r²SCAN + one-dimensional multiphonon theory with HSE06 coupling predicts that Os$_{\mathrm{Si}}$ in beta-silicon nitride (total magnetization (μB): 2 for q = +2, 1 for q = +1) (remark: the spin is unsure; one charge would lose its carrier to a band; such values missed their lab check badly, and real capture can be far faster) has a direct multiphonon hole capture cross-section at 300 K, charge state +1 of 4.7e-24 cm². DD-r²SCAN + one-dimensional multiphonon theory with HSE06 coupling gives Mo$_{\mathrm{i}}$ in gallium nitride (total spin moment of 0 μB in the +4 charge state and 1 μB in the +3 charge state, with a metastable structure in the +3 charge state) (remark: a lower electronic state was found; the repulsion is overstated; such values missed their lab check badly, and real capture can be far faster) a direct multiphonon hole capture cross-section at 300 K, charge state +3 of 2.5e-21 cm². DD-r²SCAN + one-dimensional multiphonon theory with HSE06 coupling predicts that B$_{\mathrm{i}}$ in monoclinic hafnia (space group P2$_{1}$/c, monoclinic) (total magnetization (μB): 1 for q = 0, 0 for q = -1) (remark: one charge is never the lowest (negative U); one vibration describes it poorly; near or past the s-wave limit, so it only shows fast capture; such values missed their lab check badly, and real capture can be far faster) has a direct non-radiative multiphonon capture cross-section for electrons at 300 K, defect initially in charge state 0 of 2.7e-13 cm². DD-r²SCAN + one-dimensional multiphonon theory with HSE06 coupling gives the Mg$_{\mathrm{Zn}}$-Vac$_{\mathrm{O}}$ associate in IGZO (space group P2/m, monoclinic) (cation-ordered cell, O site with 3 In + 1 Zn neighbours and average bond length 2.12 Å, M = 0 μB at charge +2, M = 1 μB at charge +1) (remark: one charge is never the lowest (negative U); the pair isn't bound at some charges; from an extrapolated curve; near or past the s-wave limit, so it only shows fast capture; such values missed their lab check badly, and real capture can be far faster) a direct non-radiative multiphonon capture cross-section for electrons at 300 K, defect initially in charge state +2 of 7.6e-12 cm². HSE06 + one-dimensional multiphonon theory gives Pt$_{\mathrm{Si}}$ in 4H-silicon carbide (Si_h site, net magnetic moment 2 μB when the charge is 0 and 3 μB when it is -1) (remark: the spin is unsure; other routes probably dominate; such values missed their lab check badly, and real capture can be far faster) a direct non-radiative multiphonon capture cross-section for electrons at 300 K, defect initially in charge state 0 of 1.2e-20 cm², a direct non-radiative multiphonon capture cross-section for electrons at 150 K, defect initially in charge state 0 of 8.2e-21 cm², a direct non-radiative multiphonon capture cross-section for electrons at 450 K, defect initially in charge state 0 of 2.7e-20 cm², a C$_{n}$ (300 K, direct multiphonon capture, defect charge q = 0 before capture) of 2.3e-13 cm³/s and an activation energy of the electron capture cross-section near 300 K, charge state 0 of 0.04 eV. HISS + one-dimensional multiphonon theory with HSE06 coupling predicts that Cr$_{\mathrm{Zr}}$ in monoclinic zirconium dioxide (space group P2$_{1}$/c, monoclinic) (total magnetization (μB): 1 for q = +1, 2 for q = 0) (remark: the carrier changes its orbital on the way; the host also self-traps holes; from an extrapolated curve; such values missed their lab check badly, and real capture can be far faster) has a direct multiphonon hole capture cross-section at 300 K, charge state 0 of 4.6e-16 cm². HISS + one-dimensional multiphonon theory with HSE06 coupling predicts that P on Si's site next to a vacancy of O in alpha-quartz SiO2 (space group P3221) (net spin 1 μB at charge 0 and 0 μB at charge -1, in a metastable form at charge -1) (remark: such values missed their lab check badly, and real capture can be far faster) has a direct non-radiative multiphonon capture cross-section for electrons at 300 K, defect initially in charge state 0 of 2.5e-15 cm². HISS + one-dimensional multiphonon theory with HSE06 coupling gives the C$_{\mathrm{Si}}$-Vac$_{\mathrm{Si}}$ associate in silicon (total magnetization (μB): 1 for q = +1, 0 for q = 0) (remark: the spin is unsure; may be a broken-symmetry spin state; the carrier changes its orbital on the way; such values missed their lab check badly, and real capture can be far faster) a direct multiphonon hole capture cross-section at 300 K, charge state 0 of 1.4e-15 cm². DD-r²SCAN + one-dimensional multiphonon theory with HSE06 coupling predicts that Fe on Ga's site in β-Ga2O3 (space group C2/m) (on the Ga site with 6 O neighbours at a mean 2.00 Å, net spin 4 μB at charge +1 and 5 μB at charge 0) (remark: the spin is unsure; the carrier changes its orbital on the way; the host also self-traps holes; from an extrapolated curve; such values missed their lab check badly, and real capture can be far faster) has a direct multiphonon hole capture cross-section at 300 K, charge state 0 of 2.9e-15 cm². HISS + one-dimensional multiphonon theory with HSE06 coupling gives Y$_{\mathrm{Hf}}$ in HZO (space group Pc, monoclinic) (total spin moment of 2 μB in the +1 charge state and 1 μB in the 0 charge state, with a metastable structure in the 0 charge state) (remark: the same atoms are lower as another defect; the carrier changes its orbital on the way; the host also self-traps holes; from an extrapolated curve; near or past the s-wave limit, so it only shows fast capture; such values missed their lab check badly, and real capture can be far faster) a direct multiphonon hole capture cross-section at 300 K, charge state 0 of 2.4e-14 cm². r²SCAN + one-dimensional multiphonon theory with HSE06 coupling predicts that P on O's site in bixbyite In2O3 (space group Ia-3) (net spin 1 μB at charge +2 and 0 μB at charge +1) (remark: it has rearranged away from the named sites; one charge is never the lowest (negative U); other routes probably dominate; such values missed their lab check badly, and real capture can be far faster) has a direct non-radiative multiphonon capture cross-section for electrons at 300 K, defect initially in charge state +2 of 7.8e-15 cm². r²SCAN + one-dimensional multiphonon theory with HSE06 coupling gives Rh$_{\mathrm{Al}}$ in sapphire (aluminum oxide) (total magnetization (μB): 1 for q = -1, 2 for q = -2) (remark: such values missed their lab check badly, and real capture can be far faster) a direct non-radiative multiphonon capture cross-section for electrons at 300 K, defect initially in charge state -1 of 5e-17 cm². HSE06 + one-dimensional multiphonon theory predicts that Ge$_{\mathrm{i}}$ in zinc-blende SiGe (space group F-43m, cubic) (ordered-alloy cell, N↑ − N↓ equivalent to 0 μB with defect charge +2 and 1 μB with defect charge +1) (remark: one charge is never the lowest (negative U); from an extrapolated curve; other routes probably dominate; depends on where the coupling is taken; such values missed their lab check badly, and real capture can be far faster) has a direct non-radiative multiphonon capture cross-section for electrons at 300 K, defect initially in charge state +2 of 4.4e-17 cm², a direct non-radiative multiphonon capture cross-section for electrons at 150 K, defect initially in charge state +2 of 3.7e-18 cm², a direct non-radiative multiphonon capture cross-section for electrons at 450 K, defect initially in charge state +2 of 1.6e-16 cm², a C$_{n}$ (300 K, direct multiphonon capture, defect charge q = +2 before capture) of 8.9e-10 cm³/s and an activation energy of the electron capture cross-section near 300 K, charge state +2 of 0.09 eV. HSE06 + one-dimensional multiphonon theory predicts that Pd$_{\mathrm{Zn}}$ in zinc oxide (total magnetization (μB): 2 for q = +2, 3 for q = +1) (remark: a lower electronic state was found; one vibration describes it poorly; other routes probably dominate; such values missed their lab check badly, and real capture can be far faster) has a direct non-radiative multiphonon capture cross-section for electrons at 300 K, defect initially in charge state +2 of 3.4e-17 cm², a direct non-radiative multiphonon capture cross-section for electrons at 150 K, defect initially in charge state +2 of 2.5e-17 cm², a direct non-radiative multiphonon capture cross-section for electrons at 450 K, defect initially in charge state +2 of 5.9e-17 cm², a C$_{n}$ (300 K, direct multiphonon capture, defect charge q = +2 before capture) of 8.1e-10 cm³/s and an activation energy of the electron capture cross-section near 300 K, charge state +2 of 0.03 eV. HISS + one-dimensional multiphonon theory with HSE06 coupling predicts that Ag$_{\mathrm{Ti}}$ in rutile (titanium dioxide) (total spin moment of 1 μB in the 0 charge state and 0 μB in the -1 charge state, with a metastable structure in the 0 charge state) (remark: the spin is unsure; depends on the cell's size; the host also self-traps holes; other routes probably dominate; such values missed their lab check badly, and real capture can be far faster) has a direct multiphonon hole capture cross-section at 300 K, charge state -1 of 1e-18 cm². r²SCAN + one-dimensional multiphonon theory with HSE06 coupling predicts that Ni$_{\mathrm{C}}$ in carbon (space group Fd-3m, cubic) (total magnetization (μB): 3 for q = -1, 2 for q = -2) (remark: the carrier changes its orbital on the way; from an extrapolated curve; other routes probably dominate; such values missed their lab check badly, and real capture can be far faster) has a direct non-radiative multiphonon capture cross-section for electrons at 300 K, defect initially in charge state -1 of 1.2e-19 cm².